DFT results

formula	space group	system	observed	functional	remark	result
cubic perovskite cesium magnesium trichloride	-	-	-	r²SCAN+D3(BJ)-ATM	-	average electronic part of the relative permittivity 2.877; orientationally averaged refractive index in the long-wavelength limit 1.696; linear birefringence (e-ray index minus o-ray index) 0.000
ScPSe	I4/mmm	-	-	hybrid DFT (HSE06)	doubtful: the k-mesh, or the interpolation on it, may be too coarse	N(E) within ~0.2 eV of EF 0.044 states/eV per atom
Ni3AgN	Pm-3m	-	-	DFT (r2SCAN)	-	lattice parameter a 3.792 Å; theoretical density 9.075 g/cm3; average distance from each atom to its closest neighbor 2.053 Å; distance from silver to the closest atom in its first coordination shell 2.681 Å; d_max from Ag to its first coordination shell 2.681 Å
BaCaCu2P2	P-3m1	-	-	r²SCAN+D3(BJ)	-	N(E) within ~0.2 eV of EF 0.151 states/eV per atom
Ti2SiC	P4/mmm	uniaxial [100] strain of +1%, laterally clamped	-	DFT (r2SCAN)	-	lowest zone-center optical phonon frequency (negative if imaginary) -97.06 cm⁻¹
fluorite cadmium(II) fluoride	Fm-3m	-	cohesive energy 3.32 eV per atom (heats of formation)	AFQMC	-	crystal binding energy relative to isolated atoms 3.427 eV atom⁻¹
Ga2S2Te	I4_1md	-	-	PET-MAD-S 1.6 (machine-learned potential)	-	E_form -0.73 eV atom⁻¹
CuGaSi2O6	R32	-	-	SevenNet-0 (machine-learned potential)	-	volume 8.8 Å^3/atom